Computed values

| compound | case | method | remark | result |
|---|---|---|---|---|
| sphalerite (zinc(II) sulfide) | nitrogen replacing sulfur (N_S), total magnetic moment 0 μB for q = +1 and 1 μB for q = 0 | DD-r²SCAN | it has rearranged away from the named sites; such values missed their lab check | vertical optical emission energy, conduction band to defect, charge +1 before capture 0.32 eV; vertical absorption energy for exciting a valence band electron to the defect at charge +1 3.62 eV |
| monoclinic hafnium dioxide | silicon–vacancy defect pair (Si_Hf–Vac_O), O site type: 3 × Hf at mean 2.08 Å, spin polarization 1 μB at q = +1 and 0 μB at q = 0, metastable minimum used for q = 0 | r²SCAN | one charge is never the lowest (negative U); the host also self-traps holes; such energies were too low in their lab check | vertical emission energy for recombination of a valence band hole with the defect in charge state 0 2.04 eV |
| elemental silicon | boron–nitrogen defect pair (B_Si–N_Si), total magnetic moment 0 μB for q = 0 and 1 μB for q = -1 | HISS | such values missed their lab check | vertical optical emission energy, conduction band to defect, charge 0 before capture 0.13 eV; optical ionization energy (vertical) for electron detrapping from charge -1 0.31 eV; vertical emission energy for recombination of a valence band hole with the defect in charge state -1 1.11 eV; vertical absorption energy for exciting a valence band electron to the defect at charge 0 1.30 eV |
| C-type yttrium(III) oxide | aluminum replacing yttrium (Al_Y), Y sublattice position coordinated by 6 O atoms, mean separation 2.28 Å, total spin magnetization 1 μB (charge state +1), 0 μB (charge state 0) | DD-r²SCAN | the host also self-traps holes; such values missed their lab check | vertical emission energy for recombination of a valence band hole with the defect in charge state 0 0.37 eV; vertical absorption energy for exciting a valence band electron to the defect at charge +1 3.01 eV |